First-principles data

Formula, Symmetry, Functional, Average K-site bond length (6 nearest neighbors) [angstrom]
K4AuI2Cl, P2/m, r²SCAN, 3.399